First-principles data

* Ge₃N₄ (germanium nitride) (No. 220): PET-MAD-S 1.6+D3(BJ) (machine-learned potential) volume 11.1 Å^3/atom
* MnFeCo3Ni3 (R-3m): MACE-MPA-0 (machine-learned potential) wavenumber of the lowest-lying optical phonon at the Brillouin zone centre (negative if imaginary) 106.8 1/cm